crystal; symmetry; case; functional; remark; result
Al4 Ru1 Ta1 Ti2; Pmm2; -; DFT-PBEsol; -; density of states within about 0.4 eV of the Fermi level 0.683 states/eV per atom
Co1 Ir1 Pt2 Si2; P-4m2; -; rSCAN; -; density of states within about 0.4 eV of the Fermi level 0.690 states/eV per atom
VIr8Ni2; P-1; Pd substituting for Ir (site 4 of 4), 1 in 24; DFT-r2SCAN; -; density of states within about 0.4 eV of the Fermi level 0.952 states/eV per atom
La4As3Se; P2/c; -; DFT-r2SCAN; -; density of states within about 0.4 eV of the Fermi level 0.275 states/eV per atom
In2 Ir1; Fm-3m; neutral Ir-on-In antisite, 24-atom supercell; optB88-vdW; -; density of states within about 0.4 eV of the Fermi level 0.610 states/eV per atom
Pd2 Sn1; P-62m; Pb atom occupying a Sn lattice site (11-fold site), with 16.7% lead; DFT (LDA); -; density of states within about 0.4 eV of the Fermi level 0.307 states/eV per atom
HfZr3Sb2P2; P3m1; Se substituting for P (next to 3 Hf and 3 Zr), 1 in 8; DFT-r2SCAN; -; density of states within about 0.4 eV of the Fermi level 0.275 states/eV per atom
Ag1 Cu2 Sb1 Se4; I-42m; Mg atom occupying an Ag lattice site, 1 out of 4; DFT-HSE06; -; density of states within about 0.4 eV of the Fermi level 0.164 states/eV per atom
Ca1 Ni4 Si4 Y1; Cmmm; -; r2SCAN+rVV10; -; density of states within about 0.4 eV of the Fermi level 0.596 states/eV per atom
Ir1 Ti1 (010); Cmcm; 4.1 Å thick layer; DFT-r2SCAN; doubtful: the cells may differ in a second way, such as a distortion that only some of them made, so their differences needn't come from the stated change; density of states within about 0.4 eV of the Fermi level 0.878 states/eV per atom
RhPd3Te6; R3; -; DFT-HSE06; -; density of states within about 0.4 eV of the Fermi level 0.445 states/eV per atom
Bi2 Fe1; I4/mcm; Sn atom occupying a Bi lattice site, 1 out of 16; rMS-RPBEl; -; "density of states within about 0.4 eV of the Fermi level 0.661 states/eV per atom; spin polarisation near the Fermi level -44.16 %; largest spin moment on one atom 2.643 μB"